DFT results

Cs2Cu2Br3Cl3 (Fmm2) by PET-OMAD-S (machine-learned potential) → B$_{0}$ 16 GPa
VSSe, 2D sheet by DFT-r2SCAN → total magnetic moment per atom 0.33 μ_B/atom